DFT results

Formula	Symmetry	Case	Functional	Remark	Highest zone-center phonon [cm-1]	observed
In2ZnZrN4	Pm	-	DFT-r2SCAN	without LO-TO splitting	664	-
silicon-III	-	external pressure of 3 GPa	DFT-PBEsol	without LO-TO splitting	480	Si (Fd-3m) at ambient pressure: highest zone-centre phonon 520 cm⁻¹ (Raman scattering)